| Compound | Space group | Case | Theory | Remark | Result |
|---|---|---|---|---|---|
| amorphous InZnO_x (In/Zn = 5/1) | - | O atom (bonded to 4 In; 3.23 Å from the defect) at interstitial H (charge +1; as a hydroxyl; nearest metals In at 2.6 Å, In at 2.8 Å, In at 2.9 Å, In at 2.9 Å and In at 3.1 Å) | DFT (r2SCAN) | not checked against measurements; a learned potential made the glass; without the cell's charged background, about 0.2 eV higher per unit of positive charge; with the core hole its sign may differ | O 1s binding energy shift in the initial-state approximation, relative to the O mean in the pristine film 0.22 eV; initial-state chemical shift of the O 1s XPS binding energy from the same atom's defect-free value 0.34 eV |
| AuAl2 | Fm-3m | free-standing 1.04 nm thick (111) film, 9 atomic layers, both faces Al-terminated and cut 0.87 Å above the next Au layer | RPBE on rescaled r²SCAN geometries | not checked against measurements | energy ΔE above the bulk crystalline phase (T = 0 K) 0.213 eV/atom; excess energy normalized by the nominal surface area at 0 K 0.96 J/m2 |
| antimony-doped α-Ga₂O₃ (R-3c), 6.25% Ga-site substitution, 2.6×10²¹ cm⁻³ | - | periodic dopants in the neutral charge state, lattice vectors of the r2SCAN-relaxed undoped host, spin-orbit effects omitted | HSE06 on r²SCAN geometries | not checked against measurements | calculated mean energy of the in-gap impurity band above the valence band maximum 2.94 eV; calculated lower edge of the impurity band (IB) in the bandgap relative to EV 2.54 eV; calculated in-gap impurity band maximum above the valence band edge 2.99 eV; filling fraction of the dopant-induced band in the gap 100 %; Sb contribution to the impurity band in the band gap 36 %; total projected weight of the in-gap impurity states on Sb's neighbors 52 % |
| amorphous In-Ga oxide (In:Ga = 2:1) | - | In atom (with a share of the trapped electrons; neighbours O at 2.22, 2.26, 2.28 and 2.49 Å; nearest metal Ga at 2.80 Å; 2.67 Å from the defect) at interstitial H (charge -1; as a hydroxyl; nearest metals Ga at 2.5 Å, In at 2.7 Å, In at 2.8 Å, In at 3.0 Å and In at 3.1 Å) | HSE06 ΔSCF on r²SCAN geometries | not checked against measurements; a learned potential made the glass; it may ionize in a larger cell; metals trap two of the electrons, and in HSE06 such forms are almost never as stable as charge +1; includes a lasting rearrangement of the glass; without the cell's charged background, about 0.2 eV higher per unit of positive charge | In 3d chemical shift in binding energy, referenced to the average of all In sites in the defect-free film -0.13 eV |
| a Ge dangling bond (backed by two Ge and one Si) near the interface of SiO2 on relaxed Si0.25Ge0.75(001) | - | 0.5 Å into the Si0.25Ge0.75 from interface 2, total charge 0, reaction: Ge-H → H in one of that atom's back bonds | r²SCAN + harmonic transition-state theory | one path at one site in one model; only H's modes are counted; no tunnelling; the same calculation in HSE06 missed its lab check | forward-rate isotope ratio, H over D, at T = 125 °C 1.8; forward-rate isotope ratio, H over D, at T = 400 °C 1.6 |
| diffusion of the pair of substitutional C and a vacancy on Si sites along the (103)[010] symmetric tilt grain boundary in C11b WSi2 | - | - | DFT (r2SCAN) | not checked against measurements | energy of the defect at the boundary minus that of the same defect in bulk WSi₂ -2.63 eV |
| monoclinic (P21/c) ZrO2 with Ca on 6.25% of the cation sites and Mo on 6.25% of the cation sites | - | stress-free, one quasi-random Zr28Ca2Mo2O64 cell | DFT (PBEsol) | not checked against measurements | calculated VBM–CBM gap (counting any defect levels) 1.89 eV |
| alpha-CaF₂ | - | (O_F + O_F) complex, ground-state configuration in each charge state | DD-r²SCAN | not checked against measurements | defect relaxation volume in charge state +1 at EF = E_VBM 7.3 Å^3; trace of the relaxation volume tensor for q = +1, EF at the CBM 18.7 Å^3 |
| free-standing single-layer hexagonal BN | - | one impact of a neutral 25 eV Ar atom, incident along the normal, aimed at a point 0.1 Å from the highest B atom, on a line that passes 0.10 Å from B at the top and 1.38 Å from N at the top, slab at 0 K | r²SCAN molecular dynamics | one trajectory, not a mean | final kinetic energy of the remaining atoms after 194 fs 10.55 eV; increase in potential energy at the end of the 194 fs run 11.78 eV; total energy absorbed by the damping that represents the bulk at the final time of 194 fs 1.87 eV |
| pristine Ir(111) | - | Cl atom (bonded to W; Cl-W 2.35 Å) of intact adsorbed WCl6, surface coverage 0.98 nm⁻² | PBEsol ΔSCF on r²SCAN+rVV10 geometries | its lab check passed, but had no case like this; at best metastable, as a reacted form is lower; a charge-transfer final state, so the main line may lie higher | Cl 2p3/2 core-level binding energy relative to EF (calibrated against one experimental peak) 197.52 eV |
| Ga-doped wurtzite CdS (P6₃mc) with Ga on 1.39% of the Cd sites (2.8×10²⁰ cm⁻³) | - | non-SOC calculation, ordered array of charge-neutral dopants, undoped r2SCAN+rVV10 cell parameters | LAK on r²SCAN geometries | not checked against measurements | dopant-induced VB edge shift (host-core reference) -0.024 eV; spectral weight retained by the valence band edge 98 %; Ga contribution to the valence band maximum 0.0 %; EC(doped) − EC(undoped) with the host cores aligned -0.055 eV; fraction of spectral weight preserved at the conduction band edge 97 %; Ga share of the CB edge 2.0 % |
| the reaction Ru(cymene)(tmm)* + O* → Ru(cyclo[C(CH(CH3)2)CHCHC(CH2)CHCH])(tmm)* + OH* on Ru(0001) | - | cymene: p-cymene, tmm: trimethylenemethane | harmonic transition-state theory on rev-vdW-DF2 | this method missed its lab check on barriers; an adsorbate's ring lies on the surface, and has nearly left its metal | log10 of the reverse reaction rate per site in s⁻¹ at unit coverages and 300 °C -21.8 |
| ZnTe | F-43m | H on Te's site, charge +1, H relaxed off the site, like an interstitial beside a vacancy, no free-carrier scattering, 1e20 defects/cm³, 300 K, relaxation-time approximation | PBEsol (partly with r²SCAN force constants) + T-matrix and Boltzmann transport | the same calculation in r2SCAN missed its lab check on dopants that give free carriers; the defect's scattering is probably a little low | frequency up to which the spectral thermal conductivity integrates to 50% of κ_lat 0.77 THz; cutoff phonon mean free path for 50% accumulation of κ_lat 220 nm |
| SiO₂(101̄0) face of α-quartz with a vicinal silanol density of 7.6 per nm² | - | reaction O-H* + AlMe3 → O-AlMe2* + CH4 (first ligand exchange), 1.31 nm² surface cell | r²SCAN+rVV10 | this method missed its lab check on barriers | ΔE‡ (from the adsorbed state) 0.43 eV; transition state energy with respect to the isolated reactants -0.72 eV; energy barrier of the reverse surface reaction, from adsorbed products 2.25 eV |
| H_i in a melt-quenched a-InGaZnO₄ model, dT/dt = -3 K/ps during the quench | - | sample #6, 168 atoms | r²SCAN + transition-state theory | a learned potential made the glass; the activation energy is too high, to judge by measurements | log10 of the defect diffusion coefficient in cm²/s for charge state +1 at 100 °C -18.6; log10 of the defect diffusion coefficient in cm²/s for charge state +1 at 200 °C -14.9; log10 of the defect diffusion coefficient in cm²/s for charge state +1 at 300 °C -12.6; log10 of the defect diffusion coefficient in cm²/s for charge state +1 at 400 °C -10.9 |
| AlN(101̄0) fully covered with Al–NH₂ and N–H groups (one adsorbate per top-layer Al or N) | - | band of the C-C stretch of CH3 bonded to C (mixed with the rock of CH3 bonded to C; the higher in wavenumber of 2 such; 2 modes per cell) at the reacting site after the step N-H* + Hf(NEtMe)4 → N-Hf(NEtMe)3* + HNEtMe, cell area 0.9 nm² | r²SCAN+rVV10 | the product may have lower forms | bond length averaged over the stretching bonds 1.529 Å |
| cluster of 5 Re atoms on freestanding single-layer MoS₂ with one S vacancy per 16 top-layer S sites | - | most stable configuration found, no reaction with the surface | rev-vdW-DF2 | the same calculation in r2SCAN+rVV10 missed its lab check; rests on an intact structure that is metastable against reacting with the surface | formation energy per atom with respect to bulk metal 2.65 eV; cluster binding energy per atom with respect to atoms in vacuum (> 0 if bound) 5.43 eV |
| MgZnO2 (Pmc21) with Zr on 12.5% of the Mg sites (2.6×10²¹ cm⁻³) | - | ordered alloy, periodic array of neutral dopants, at the undoped r2SCAN lattice, site symmetry m, no spin-orbit coupling | DFT (r2SCAN) | not checked against measurements; the host is distorted throughout the cell; another form is close in energy, and other methods may prefer it; one dopant per cell can't show mixed charge states | number of mobile carriers per dopant in the bands of the host 0.00 |
| 4H-SiC | - | (Al_Si + Mg_Si) complex, 4H polytype, charge -1, spin 1, on the hexagonal site of Si and the quasi-cubic site of Si, about Cs symmetry, nucleus: C with 2 Si at 1.82 to 1.83 Å, 1 Al at 1.96 Å and 1 Mg at 2.13 Å, with the most spin | PBEsol on HSE06 geometries | - | ¹³C isotropic hyperfine parameter a_iso 14.2 MHz; ¹³C anisotropic hyperfine parameter b (A∥ = a + 2b) 19.3 MHz; spin density integrated over the atom's Voronoi cell 0.456 electrons |
| fluorinated β-phase Ga₂O₃(010) with 11.6 F per square nanometre | - | ligand transfer F* + AlCl(CH3)2 → Cl* + AlF(CH3)2, which hands Cl to a top Ga atom (originally bonded to 3 F and 2 O), 1.37 nm² surface cell | HSE06-D3(BJ)//r²SCAN+rVV10 | not checked against measurements; the ligand ends on another atom; the surface is metastable, as it has a lower form | energy of the separated products relative to the most strongly bound state found 2.48 eV |
| single Mn atom adsorbed on Al(100) | - | - | DFT (PBEsol) | the same calculation in r2SCAN+rVV10 missed its lab check on barriers | adatom migration barrier for hopping in the most favourable direction 1.064 eV; adatom–surface atom exchange barrier, Eex 0.101 eV |
| plasma-free ALD of Rh metal on Rh(100) with [RhCl(CO)₂]2 and O₂ | - | doses: 10 Pa for 2 s then 100 Pa for 10 s, with 5 s purges | a mean-field microkinetic model on r²SCAN+rVV10//rev-vdW-DF2 (worse than guessing on published processes) | this model missed its lab check; the model has no sink for the precursor's carbon, so any that stays limits growth; saturation is unsure, as dense layers rebuild the surface | ALD window start temperature (temperature scan 50 to 400 °C) 200 °C |
| amorphous 5:1:3 indium-gallium-zinc oxide | - | In atom (with a share of the trapped electrons; neighbours O at 2.17, 2.20, 2.25 and 2.36 Å; nearest metal Ga at 2.66 Å; 4.73 Å from the defect) at an O vacancy holding one H (charge -1; as H on metal; the missing O was bonded to 1 In, 1 Ga and 1 Zn; nearest metals Zn at 1.5 Å, In at 2.1 Å, Ga at 2.5 Å, Zn at 3.3 Å and Zn at 3.4 Å) | LAK on r²SCAN geometries | such values missed their lab check, which had only other elements; a learned potential made the glass; it may ionize in a larger cell; metals trap two of the electrons, and in HSE06 such forms are almost never as stable as charge +1; the sign means little, as η is near 1 | ¹¹⁵In NMR quadrupolar coupling parameter C_Q -304 MHz; quadrupole asymmetry parameter η 0.86 |
| rutile TiO₂ | P4₂/mnm, no. 136 | Ir_Ti defect, charge state +3, spin S = 1, roughly D2h local symmetry | r²SCAN on HSE06 geometries | the ground state is unsure | N↑ − N↓ summed over all Ir atoms 0.97 electrons; N↑ − N↓ summed over all O atoms 0.99 electrons; N↑ − N↓ summed over all Ti atoms 0.04 electrons |